Calculated properties

amorphous-phase InGaZnO₄, O atom (bonded to 1 In, 1 Ga and 2 Zn; 3.21 Å from the defect) at an O vacancy with one H 2.3 Å away (charge -1; as H on metal; the missing O was bonded to 1 In and 2 Ga; the metals nearest to the vacant site are Ga at 1.5 Å, Zn at 1.6 Å, Zn at 2.3 Å, Ga at 2.5 Å and Ga at 3.0 Å); r2SCAN meta-GGA (remark: not checked against measurements; a learned potential made the glass; metals trap two of the electrons, and in HSE06 such forms are almost never as stable as charge +1; without the cell's charged background, about 0.2 eV higher per unit of positive charge; with the core hole its sign may differ); O 1s binding energy shift without final-state effects, relative to the O average in the defect-free film 0.03 eV; initial-state oxygen 1s core-electron binding energy minus that of the same atom without the defect -0.14 eV
amorphous mixed oxide of indium, gallium and zinc in the atomic proportions 5:1:6, O atom (bonded to 3 In and 1 Zn; 3.53 Å from the defect) at an O vacancy (charge +2; the missing O was bonded to 2 In and 2 Zn; nearest metals In at 2.2 Å, Zn at 2.5 Å, Zn at 2.5 Å, Zn at 2.9 Å and Zn at 3.2 Å); r2SCAN meta-GGA (remark: not checked against measurements; a learned potential made the glass; includes a lasting rearrangement of the glass; without the cell's charged background, about 0.2 eV higher per unit of positive charge; with the core hole its sign may differ); O 1s binding energy shift without final-state effects, relative to the O average in the defect-free film -0.12 eV; initial-state oxygen 1s core-electron binding energy minus that of the same atom without the defect -0.09 eV
amorphous In-Zn oxide (In:Zn = 2:1), O atom (bonded to 2 In and 2 Zn; 3.58 Å from the defect) at an O vacancy (charge +2; the missing O was bonded to 4 In; nearest metals In at 2.4 Å, In at 2.4 Å, In at 2.7 Å, In at 2.9 Å and Zn at 3.6 Å); r2SCAN meta-GGA (remark: not checked against measurements; a learned potential made the glass; without the cell's charged background, about 0.2 eV higher per unit of positive charge; with the core hole its sign may differ); O 1s binding energy shift without final-state effects, relative to the O average in the defect-free film 0.34 eV; initial-state oxygen 1s core-electron binding energy minus that of the same atom without the defect -0.30 eV
amorphous mixed oxide of indium, gallium and zinc in the atomic proportions 2:1:3, O atom (bonded to 2 In, 1 Ga and 1 Zn; to 1 In, 1 Ga and 1 Zn without the defect; 2.48 Å from the defect) at interstitial H (charge -1; as H on metal; nearest metals In at 1.8 Å, Zn at 2.4 Å, Zn at 2.5 Å, In at 2.8 Å and Zn at 3.0 Å); r2SCAN meta-GGA (remark: not checked against measurements; a learned potential made the glass; usually not the lowest form at this charge; without the cell's charged background, about 0.2 eV higher per unit of positive charge; with the core hole its sign may differ); O 1s binding energy shift without final-state effects, relative to the O average in the defect-free film 0.33 eV; initial-state oxygen 1s core-electron binding energy minus that of the same atom without the defect 0.22 eV
a-GaZnO (Ga:Zn = 1:5), O atom (bonded to 3 Zn; 2.82 Å from the defect) at an O vacancy holding one H (charge +1; as H on metal; the missing O was bonded to 1 Ga and 3 Zn; nearest metals Ga at 1.8 Å, Zn at 2.0 Å, Zn at 2.5 Å, Zn at 2.7 Å and Ga at 3.2 Å); r2SCAN meta-GGA (remark: not checked against measurements; a learned potential made the glass; without the cell's charged background, about 0.2 eV higher per unit of positive charge; with the core hole its sign may differ); O 1s binding energy shift without final-state effects, relative to the O average in the defect-free film -0.13 eV; initial-state oxygen 1s core-electron binding energy minus that of the same atom without the defect 0.06 eV
a-InGaO (In:Ga = 1:5), O atom (bonded to 1 In and 2 Ga; 2.45 Å from the defect) at interstitial H (charge +1; as a hydroxyl; nearest metals Ga at 2.4 Å, Ga at 2.6 Å, Ga at 2.7 Å, In at 2.8 Å and In at 2.9 Å); r2SCAN meta-GGA (remark: not checked against measurements; a learned potential made the glass; without the cell's charged background, about 0.2 eV higher per unit of positive charge; with the core hole its sign may differ); O 1s binding energy shift without final-state effects, relative to the O average in the defect-free film -0.12 eV; initial-state oxygen 1s core-electron binding energy minus that of the same atom without the defect -0.04 eV
amorphous In-Ga-Zn oxide (In:Ga:Zn = 1:1:2), O atom (bonded to 1 Ga and 3 Zn; 3.78 Å from the defect) at interstitial H (charge -1; as a hydroxyl; nearest metals Zn at 2.5 Å, Zn at 2.5 Å, Zn at 2.7 Å, Ga at 2.8 Å and In at 3.1 Å); r2SCAN meta-GGA (remark: not checked against measurements; a learned potential made the glass; it may ionize in a larger cell; metals trap two of the electrons, and in HSE06 such forms are almost never as stable as charge +1; includes a lasting rearrangement of the glass; without the cell's charged background, about 0.2 eV higher per unit of positive charge; with the core hole its sign may differ); O 1s binding energy shift without final-state effects, relative to the O average in the defect-free film 0.40 eV; initial-state oxygen 1s core-electron binding energy minus that of the same atom without the defect -0.14 eV
amorphous mixed oxide of indium, gallium and zinc in the atomic proportions 1:3:6, O atom (bonded to 1 Ga and 3 Zn; 3.96 Å from the defect) at interstitial H (charge -1; as H on metal; nearest metals Zn at 1.6 Å, Zn at 1.8 Å, Zn at 2.6 Å, Ga at 2.9 Å and Ga at 3.4 Å); r2SCAN meta-GGA (remark: not checked against measurements; a learned potential made the glass; usually not the lowest form at this charge; includes a lasting rearrangement of the glass; without the cell's charged background, about 0.2 eV higher per unit of positive charge; with the core hole its sign may differ); O 1s binding energy shift without final-state effects, relative to the O average in the defect-free film -0.10 eV; initial-state oxygen 1s core-electron binding energy minus that of the same atom without the defect -0.04 eV
amorphous In-Ga-Zn oxide (In:Ga:Zn = 10:1:1), O vacancy holding two H (charge 0); r2SCAN meta-GGA (remark: not checked against measurements; a learned potential made the glass; with the core hole its sign may differ; some sites include a lasting rearrangement of the glass); initial-state O 1s core-electron binding energy shift (ΔCEBE) from the same atoms in the defect-free host, averaged over O within 4 Å of the defect, mean of 7 sites sampled -0.04 eV; lowest of 7 per-site averages of the initial-state O 1s XPS binding energy shift for oxygen within 4 Å of the defect, with respect to the same atoms in its absence -0.21 eV; maximum over 7 defect sites of the mean initial-state O 1s core-level binding-energy shift of O atoms within 4 Å of the defect, relative to the same atoms without the defect 0.02 eV; 1σ scatter of initial-state O 1s core-level binding-energy shifts over 7 sites, each averaged over the O within 4 Å of the defect, with respect to the same atoms in the defect-free structure 0.09 eV
a-GaZnO (Ga:Zn = 1:1), O atom (bonded to 1 Ga and 2 Zn; 2.60 Å from the defect) at interstitial H (charge -1; as a hydroxyl; nearest metals Zn at 2.2 Å, Zn at 2.5 Å, Ga at 2.7 Å, Ga at 2.8 Å and Ga at 3.0 Å); r2SCAN meta-GGA (remark: not checked against measurements; a learned potential made the glass; metals trap two of the electrons; without the cell's charged background, about 0.2 eV higher per unit of positive charge; with the core hole its sign may differ); O 1s binding energy shift without final-state effects, relative to the O average in the defect-free film -0.56 eV; initial-state oxygen 1s core-electron binding energy minus that of the same atom without the defect -0.38 eV
a-GaZnO (Ga:Zn = 1:2), O atom (bonded to 2 Ga and 1 Zn; 2.72 Å from the defect) at an O vacancy with one H 2.1 Å away (charge +1; as H on metal; the missing O was bonded to 3 Ga; the metals nearest to the vacant site are Ga at 1.9 Å, Ga at 2.2 Å, Ga at 2.4 Å, Zn at 2.6 Å and Zn at 2.7 Å); r2SCAN meta-GGA (remark: not checked against measurements; a learned potential made the glass; without the cell's charged background, about 0.2 eV higher per unit of positive charge; with the core hole its sign may differ); O 1s binding energy shift without final-state effects, relative to the O average in the defect-free film -0.05 eV; initial-state oxygen 1s core-electron binding energy minus that of the same atom without the defect -0.15 eV
a-InGaO (In:Ga = 1:2), O atom (bonded to 3 Ga; 3.77 Å from the defect) at an O vacancy holding one H (charge -1; as H on metal; the missing O was bonded to 2 In and 1 Ga; nearest metals In at 1.9 Å, In at 1.9 Å, Ga at 1.9 Å, In at 3.3 Å and Ga at 3.5 Å); r2SCAN meta-GGA (remark: not checked against measurements; a learned potential made the glass; metals trap two of the electrons, and in HSE06 such forms are almost never as stable as charge +1; without the cell's charged background, about 0.2 eV higher per unit of positive charge; with the core hole its sign may differ); O 1s binding energy shift without final-state effects, relative to the O average in the defect-free film -0.03 eV; initial-state oxygen 1s core-electron binding energy minus that of the same atom without the defect -0.07 eV
amorphous In-Zn oxide (In:Zn = 1:5), O atom (bonded to 4 Zn; to 5 Zn without the defect; 3.51 Å from the defect) at interstitial H (charge +1; as a hydroxyl; nearest metals Zn at 2.4 Å, Zn at 2.6 Å, Zn at 2.6 Å, Zn at 2.8 Å and Zn at 2.9 Å); r2SCAN meta-GGA (remark: not checked against measurements; a learned potential made the glass; includes a lasting rearrangement of the glass; without the cell's charged background, about 0.2 eV higher per unit of positive charge; with the core hole its sign may differ); O 1s binding energy shift without final-state effects, relative to the O average in the defect-free film -0.11 eV; initial-state oxygen 1s core-electron binding energy minus that of the same atom without the defect -0.31 eV
amorphous mixed oxide of indium, gallium and zinc in the atomic proportions 1:4:1, O atom (bonded to 1 In, 1 Ga and 1 Zn; 3.35 Å from the defect) at an O vacancy (charge +2; the missing O was bonded to 1 In, 1 Ga and 1 Zn; nearest metals Ga at 2.4 Å, Zn at 2.6 Å, In at 2.6 Å, Ga at 2.8 Å and Ga at 2.9 Å); r2SCAN meta-GGA (remark: not checked against measurements; a learned potential made the glass; without the cell's charged background, about 0.2 eV higher per unit of positive charge; with the core hole its sign may differ); O 1s binding energy shift without final-state effects, relative to the O average in the defect-free film -0.37 eV; initial-state oxygen 1s core-electron binding energy minus that of the same atom without the defect 0.24 eV
amorphous In-Ga oxide (In:Ga = 2:1), O atom (bonded to 2 In and 1 Ga; 3.87 Å from the defect) at an O vacancy (charge +2; the missing O was bonded to 4 In; nearest metals In at 2.3 Å, In at 2.3 Å, In at 2.5 Å, In at 2.7 Å and Ga at 3.8 Å); r2SCAN meta-GGA (remark: not checked against measurements; a learned potential made the glass; without the cell's charged background, about 0.2 eV higher per unit of positive charge; with the core hole its sign may differ); O 1s binding energy shift without final-state effects, relative to the O average in the defect-free film 0.23 eV; initial-state oxygen 1s core-electron binding energy minus that of the same atom without the defect 0.52 eV
a-GaZnO (Ga:Zn = 5:1), O atom (bonded to 2 Ga and 1 Zn; 3.32 Å from the defect) at an O vacancy (charge +2; the missing O was bonded to 3 Ga; nearest metals Ga at 1.8 Å, Ga at 2.4 Å, Ga at 2.6 Å, Ga at 2.9 Å and Ga at 3.3 Å); r2SCAN meta-GGA (remark: not checked against measurements; a learned potential made the glass; includes a lasting rearrangement of the glass; without the cell's charged background, about 0.2 eV higher per unit of positive charge; with the core hole its sign may differ); O 1s binding energy shift without final-state effects, relative to the O average in the defect-free film -0.27 eV; initial-state oxygen 1s core-electron binding energy minus that of the same atom without the defect -0.08 eV
amorphous-phase Ga₂O₃, O atom (bonded to 3 Ga; 3.31 Å from the defect) at interstitial H (charge -1; as a hydroxyl; nearest metals Ga at 2.3 Å, Ga at 2.3 Å, Ga at 2.4 Å, Ga at 2.5 Å and Ga at 2.9 Å); r2SCAN meta-GGA (remark: not checked against measurements; a learned potential made the glass; metals trap two of the electrons; includes a lasting rearrangement of the glass; without the cell's charged background, about 0.2 eV higher per unit of positive charge; with the core hole its sign may differ); O 1s binding energy shift without final-state effects, relative to the O average in the defect-free film -0.02 eV; initial-state oxygen 1s core-electron binding energy minus that of the same atom without the defect 0.12 eV
amorphous In-Ga-Zn oxide (In:Ga:Zn = 2:1:1), O atom (bonded to 3 In and 1 Ga; to 2 In, 1 Ga and 1 Zn without the defect; 3.39 Å from the defect) at an O vacancy holding one H (charge -1; as H on metal; the missing O was bonded to 1 In, 1 Ga and 1 Zn; nearest metals Zn at 1.5 Å, Ga at 1.8 Å, In at 2.0 Å, Ga at 2.7 Å and Zn at 3.5 Å); r2SCAN meta-GGA (remark: not checked against measurements; a learned potential made the glass; the structure isn't a minimum in HSE06; it may ionize in a larger cell; metals trap two of the electrons, and in HSE06 such forms are almost never as stable as charge +1; without the cell's charged background, about 0.2 eV higher per unit of positive charge; with the core hole its sign may differ); O 1s binding energy shift without final-state effects, relative to the O average in the defect-free film 0.04 eV; initial-state oxygen 1s core-electron binding energy minus that of the same atom without the defect -0.24 eV
a-GaZnO (Ga:Zn = 2:1), O atom (bonded to 2 Ga and 1 Zn; 3.19 Å from the defect) at an O vacancy (charge 0; the missing O was bonded to 2 Ga and 1 Zn; nearest metals Ga at 1.6 Å, Zn at 1.8 Å, Ga at 2.3 Å, Ga at 2.5 Å and Zn at 3.4 Å); r2SCAN meta-GGA (remark: not checked against measurements; a learned potential made the glass; with the core hole its sign may differ); O 1s binding energy shift without final-state effects, relative to the O average in the defect-free film -0.03 eV; initial-state oxygen 1s core-electron binding energy minus that of the same atom without the defect 0.21 eV
amorphous In-Ga-Zn oxide (In:Ga:Zn = 1:2:1), O atom (bonded to 2 Ga and 1 Zn; 3.03 Å from the defect) at an O vacancy (charge +2; the missing O was bonded to 2 Ga and 1 Zn; nearest metals Ga at 1.9 Å, Zn at 2.3 Å, Ga at 2.6 Å, Zn at 3.2 Å and Zn at 3.2 Å); r2SCAN meta-GGA (remark: not checked against measurements; a learned potential made the glass; without the cell's charged background, about 0.2 eV higher per unit of positive charge; with the core hole its sign may differ); O 1s binding energy shift without final-state effects, relative to the O average in the defect-free film 0.77 eV; initial-state oxygen 1s core-electron binding energy minus that of the same atom without the defect 0.65 eV
a-InZnO (In:Zn = 5:1), O atom (bonded to 3 In; to 4 In without the defect; 2.80 Å from the defect) at interstitial H (charge -1; as H on metal; nearest metals In at 1.7 Å, In at 2.5 Å, In at 3.1 Å, In at 3.3 Å and In at 3.4 Å); r2SCAN meta-GGA (remark: not checked against measurements; a learned potential made the glass; usually not the lowest form at this charge; includes a lasting rearrangement of the glass; without the cell's charged background, about 0.2 eV higher per unit of positive charge; with the core hole its sign may differ); O 1s binding energy shift without final-state effects, relative to the O average in the defect-free film -0.51 eV; initial-state oxygen 1s core-electron binding energy minus that of the same atom without the defect -0.56 eV
amorphous mixed oxide of indium, gallium and zinc in the atomic proportions 2:3:1, O atom (bonded to 2 In and 1 Ga; 2.77 Å from the defect) at an O vacancy holding one H (charge +1; as H on metal; the missing O was bonded to 2 In, 1 Ga and 1 Zn; nearest metals Ga at 2.1 Å, In at 2.2 Å, Zn at 2.3 Å, In at 2.9 Å and Ga at 3.5 Å); r2SCAN meta-GGA (remark: not checked against measurements; a learned potential made the glass; without the cell's charged background, about 0.2 eV higher per unit of positive charge; with the core hole its sign may differ); O 1s binding energy shift without final-state effects, relative to the O average in the defect-free film -0.04 eV; initial-state oxygen 1s core-electron binding energy minus that of the same atom without the defect 0.10 eV
amorphous mixed oxide of indium, gallium and zinc in the atomic proportions 2:1:2, O atom (bonded to 1 In, 1 Ga and 2 Zn; 3.18 Å from the defect) at interstitial H (charge -1; as H on metal; nearest metals Zn at 1.7 Å, Zn at 1.8 Å, In at 3.0 Å, Ga at 3.0 Å and In at 3.2 Å); r2SCAN meta-GGA (remark: not checked against measurements; a learned potential made the glass; usually not the lowest form at this charge; without the cell's charged background, about 0.2 eV higher per unit of positive charge; with the core hole its sign may differ); O 1s binding energy shift without final-state effects, relative to the O average in the defect-free film 0.16 eV; initial-state oxygen 1s core-electron binding energy minus that of the same atom without the defect 0.13 eV
amorphous In-Ga-Zn oxide (In:Ga:Zn = 1:3:2), O atom (bonded to 3 Ga; 3.88 Å from the defect) at interstitial H (charge +1; as a hydroxyl; nearest metals Zn at 2.3 Å, Ga at 2.3 Å, Zn at 2.8 Å, Ga at 2.9 Å and Ga at 3.0 Å); r2SCAN meta-GGA (remark: not checked against measurements; a learned potential made the glass; includes a lasting rearrangement of the glass; without the cell's charged background, about 0.2 eV higher per unit of positive charge; with the core hole its sign may differ); O 1s binding energy shift without final-state effects, relative to the O average in the defect-free film -0.13 eV; initial-state oxygen 1s core-electron binding energy minus that of the same atom without the defect 0.05 eV
amorphous mixed oxide of indium, gallium and zinc in the atomic proportions 3:1:1, O atom (bonded to 2 In and 1 Ga; 3.00 Å from the defect) at interstitial H (charge -1; as H on metal; nearest metals Zn at 1.6 Å, In at 2.3 Å, In at 2.6 Å, Zn at 3.7 Å and Ga at 3.7 Å); r2SCAN meta-GGA (remark: not checked against measurements; a learned potential made the glass; usually not the lowest form at this charge; includes a lasting rearrangement of the glass; without the cell's charged background, about 0.2 eV higher per unit of positive charge; with the core hole its sign may differ); O 1s binding energy shift without final-state effects, relative to the O average in the defect-free film -0.50 eV; initial-state oxygen 1s core-electron binding energy minus that of the same atom without the defect -0.15 eV
a-InGaO (In:Ga = 3:1), O atom (bonded to 2 In and 1 Ga; 3.60 Å from the defect) at interstitial H (charge -1; as a hydroxyl; nearest metals Ga at 2.7 Å, Ga at 2.7 Å, In at 2.8 Å, In at 2.8 Å and Ga at 3.2 Å); r2SCAN meta-GGA (remark: not checked against measurements; a learned potential made the glass; metals trap two of the electrons, and in HSE06 such forms are almost never as stable as charge +1; includes a lasting rearrangement of the glass; without the cell's charged background, about 0.2 eV higher per unit of positive charge; with the core hole its sign may differ); O 1s binding energy shift without final-state effects, relative to the O average in the defect-free film 0.01 eV; initial-state oxygen 1s core-electron binding energy minus that of the same atom without the defect 0.10 eV